{"compound": "amorphous InGaZnO4", "system": "O atom (bonded to 1 In and 3 Zn; 3.95 Å from the defect) at interstitial H (charge -1; as a hydroxyl; nearest metals Zn at 2.5 Å, Ga at 2.6 Å, Ga at 2.6 Å, Zn at 2.7 Å and In at 3.0 Å)", "method": "r2SCAN", "remark": "such values missed their lab check; a learned potential made the glass; it may ionize in a larger cell; metals trap two of the electrons, and in HSE06 such forms are almost never as stable as charge +1; includes a lasting rearrangement of the glass", "quadrupole coupling C_Q of ¹⁷O [MHz]": 3.19, "field-gradient asymmetry η": 0.34}